- tetragonal BaGa2Te4 (space group No. 82): r²SCAN+rVV10 V/N 36.1 Å^3/atom